First-principles data

formula	space group	case	functional	result
AuNi4Co2Fe	Pmm2	(100) in-plane biaxial strain of -2%	DFT-PBEsol	density of states within about 0.2 eV of the Fermi energy 1.021 states/eV per atom; spin polarization near EF -67.44 %; maximum site-projected spin moment 2.627 Bohr magnetons; elastic strain energy 8.075 meV/atom; half-trace of the in-plane stress tensor (compression negative) -5.955 GPa
Fe5ZnO8	F-43m	-1.2% uniaxial strain along [110]	DFT-PBE	mass density 5.199 g cm⁻³; average nearest-neighbor distance ⟨dNN⟩ 1.960 angstrom; d_min(Zn–first shell) 1.963 angstrom; maximum distance from Zn to its first-shell neighbors 1.965 angstrom; mean lateral strain ε_lat 0.406 %
InAg	P-6m2	+1.5% [11-20] uniaxial strain	DFT-PBE	volume per atom 21.5 Å^3/atom
hcp Cu	-	(0001) in-plane biaxial strain of -1%	DFT-PBEsol	lowest optical phonon frequency at Γ (imaginary shown as negative) 105.2 cm⁻¹